Computed values

With transition-state theory on HSE06-D3(BJ)//r2SCAN+rVV10, we obtain for the reaction O-[C3H9Si]* + MoO2Cl2 → O-MoO2Cl* + [C3H9Si]Cl at a full inhibitor layer of (dimethylamino)trimethylsilane (bound by SiMe3(NMe2) + H* → SiC3H9* + C2H7N; 3.1 per nm²) on HfO₂(1̄11) (monoclinic, hydroxylated, terminal OH 2.3/nm², bridging OH 2.3/nm²) (supercell area 1.31 nm², p_gas = 10 Pa) (remark: not checked against measurements; an unconfirmed saddle; with estimated vibrations) a Arrhenius activation energy of the reaction from the adsorbed state (400 °C) of 0.84 eV, a log10 of the rate constant of the reaction from the adsorbed state in s⁻¹ (400 °C) of 4.5, a log10 of the reverse rate constant in s⁻¹ (400 °C) of 0.8 and a log10 of the reaction probability per collision (400 °C) of -9.1.